First-principles data

[r2SCAN] CaAuGa6 (001) (space group P4/mmm, no. 123), half a plane of Au termination above 2 Ga: vacuum work function = 4.93 eV
[r2SCAN] CaPd5P2 (001) (space group Immm, no. 71), CaPd termination above 2 Pd: vacuum work function = 2.86 eV